compound & symmetry & case & method & remark & result \\
\hline
2H-Ge & - & +0.8% equibiaxial strain in (0001) & GGA-PBEsol & - & energy relative to the unstrained cell 1.507 meV/atom; mean in-plane stress, positive in tension 1.201 GPa \\
AsB3PSb & P3m1, trigonal & -1.5% equibiaxial strain in (0001) & PET-MAD-S 1.6 (machine-learned potential) & - & energy relative to the unstrained cell 7.317 meV/atom; mean in-plane stress, positive in tension -5.598 GPa \\
beta-Ga2O3 & C2/m, monoclinic & +2% equibiaxial strain in (001) & GGA-PBEsol & - & energy relative to the unstrained cell 8.635 meV/atom; mean in-plane stress, positive in tension 6.490 GPa \\
tetragonal O3PbTi & - & +3% shear, axes [110] and [001] & GGA-PBEsol & doubtful: it relaxed to a cell whose proportions differ from the given one's by over 8% & energy relative to the unstrained cell 1.970 meV/atom; shear stress 1.675 GPa \\
LiC2HO2 & P-1, triclinic & +1.5% [100] uniaxial strain & r²SCAN & - & energy relative to the unstrained cell 0.240 meV/atom; uniaxial stress, positive in tension 0.568 GPa \\
β-N4Si3 & - & +1.12% shear, axes [0001] and [11-20] & PET-OMAD-S (machine-learned potential) & - & energy relative to the unstrained cell 0.341 meV/atom; shear stress 0.943 GPa \\
Al2S4Sr & I422, tetragonal & +1.6% equibiaxial strain in (110) & GGA-PBEsol & - & energy relative to the unstrained cell 3.428 meV/atom; mean in-plane stress, positive in tension 1.476 GPa \\
BaSi2 & P6/mmm, hexagonal & (11-20) biaxial strain, ε∥ = -3%, ε⊥ = 0 & GGA-PBEsol & doubtful & energy relative to the unstrained cell 19.49 meV/atom \\
AlPS4 & I-4, tetragonal & -2% equibiaxial strain in (001) & GGA-PBEsol & - & energy relative to the unstrained cell 1.143 meV/atom; mean in-plane stress, positive in tension -0.413 GPa \\
CaCl4CsRb & I4mm, tetragonal & -2.4% equibiaxial strain in (001) & r²SCAN & - & energy relative to the unstrained cell 6.451 meV/atom; mean in-plane stress, positive in tension -1.320 GPa \\
Hf2SSe5Sn & P3m1, trigonal & +2.4% [11-20] uniaxial strain & r2SCAN+D3(BJ) & - & energy relative to the unstrained cell 5.089 meV/atom; uniaxial stress, positive in tension 2.646 GPa \\
ordered Mg0.25Zn0.75O & Cmmm, orthorhombic & -0.8% [100] uniaxial strain & rigid-ion Morse (force field) & - & energy relative to the unstrained cell 0.523 meV/atom; uniaxial stress, positive in tension -2.324 GPa \\
Co3Si & P6_3/mmc, hexagonal & +1.2% [0001] uniaxial strain & PET-MAD-S 1.6 (machine-learned potential) & - & energy relative to the unstrained cell 1.697 meV/atom; uniaxial stress, positive in tension 4.527 GPa \\
Al3NPAs & P3m1 & +2% uniaxial strain along [1-100] & r2SCAN+D4 & - & energy relative to the unstrained cell 1.812 meV/atom; uniaxial stress, positive in tension 1.421 GPa \\
MgHgS2 & P3m1 & +2.25% uniaxial strain along [1-100] & GGA-PBEsol & - & energy relative to the unstrained cell 1.790 meV/atom; uniaxial stress, positive in tension 1.099 GPa \\
4H-CSi & - & -1% equibiaxial strain in (10-10) & Tersoff (force field) & - & energy relative to the unstrained cell 3.707 meV/atom; mean in-plane stress, positive in tension -5.993 GPa \\
Cu2HgSe4Si & I-42m, tetragonal & -1.5% equibiaxial strain in (001) & GGA-PBEsol & - & energy relative to the unstrained cell 2.229 meV/atom; mean in-plane stress, positive in tension -1.085 GPa \\
BeHSbSr & P3m1, trigonal & -3% [0001] uniaxial strain & DFT-LDA & - & energy relative to the unstrained cell 3.882 meV/atom; uniaxial stress, positive in tension -2.326 GPa \\
AlMg2NaS4 & I-42m, tetragonal & +1.2% equibiaxial strain in (100) & r²SCAN & - & energy relative to the unstrained cell 1.290 meV/atom; mean in-plane stress, positive in tension 0.750 GPa \\
chalcopyrite MgSiN2 & I-42d & +3% biaxial strain in the (001) plane & PET-OMAD-S (machine-learned potential) & - & energy relative to the unstrained cell 8.779 meV/atom; mean in-plane stress, positive in tension 4.248 GPa \\
ordered Cd0.8Zn0.2S0.8Se0.2 & R3m, rhombohedral & (0001) biaxial strain, ε∥ = +3.6%, ε⊥ = 0 & Stillinger-Weber (force field) & - & energy relative to the unstrained cell 29.59 meV/atom; mean in-plane stress, positive in tension 5.066 GPa \\
Mg2CdZnO4 & I-42m & +2.4% biaxial strain in the (001) plane & r2SCAN+D3(BJ) & - & energy relative to the unstrained cell 3.110 meV/atom; mean in-plane stress, positive in tension 1.548 GPa \\
TaCo2Al & Fm-3m & -2.25% uniaxial strain along [110] & SevenNet-0 (machine-learned potential) & - & energy relative to the unstrained cell -0.230 meV/atom; uniaxial stress, positive in tension -0.564 GPa \\
BiIn2O6Sb & Pmn2_1, orthorhombic & +1% [001] uniaxial strain & optB88-vdW & - & energy relative to the unstrained cell 0.557 meV/atom; uniaxial stress, positive in tension 1.261 GPa \\
RbCrS2 & R3m & -1% biaxial strain in the (10-10) plane & SevenNet-l3i5 (machine-learned potential) & - & energy relative to the unstrained cell 1.461 meV/atom; mean in-plane stress, positive in tension -1.079 GPa \\
AgCl3Na2 & Immm, orthorhombic & +2% equibiaxial strain in (001) & r2SCAN+rVV10 & - & energy relative to the unstrained cell 2.875 meV/atom; mean in-plane stress, positive in tension 1.068 GPa \\
CGe3Si6Sn2 & C2, monoclinic & -0.8% equibiaxial strain in (001) & r²SCAN & - & energy relative to the unstrained cell 1.507 meV/atom; mean in-plane stress, positive in tension -1.481 GPa \\
HfSe3 & P2_1/m, monoclinic & -1.5% equibiaxial strain in (001) & HSE06+D3(BJ) & - & energy relative to the unstrained cell 5.221 meV/atom \\
LaO6TaTi & P-31c, trigonal & -0.5% equibiaxial strain in (0001) & GGA-PBEsol & - & energy relative to the unstrained cell 0.639 meV/atom; mean in-plane stress, positive in tension -1.541 GPa \\
S3Sc2 & R-3c, rhombohedral & -0.8% equibiaxial strain in (11-20) & r2SCAN+rVV10 & - & energy relative to the unstrained cell 1.151 meV/atom; mean in-plane stress, positive in tension -1.102 GPa \\
Au3In & Pmmn, orthorhombic & (001) biaxial strain, ε∥ = +1.5%, ε⊥ = 0 & MACE-MPA-0 (machine-learned potential) & - & energy relative to the unstrained cell 5.332 meV/atom; mean in-plane stress, positive in tension 2.842 GPa \\
Ag2AuF6Na3 & C2/m, monoclinic & (001) biaxial strain, ε∥ = +1.6%, ε⊥ = 0 & r²SCAN & - & energy relative to the unstrained cell 1.685 meV/atom; mean in-plane stress, positive in tension 1.079 GPa \\